Calculated properties

[DFT-r2SCAN] ordered Rb0.5Na0.5Br (space group R-3m): electronic part of the relative permittivity at the r²SCAN level = 2.58
[DFT-r2SCAN] CsBi2F7 (space group Cmm2): electronic part of the relative permittivity at the r²SCAN level = 2.69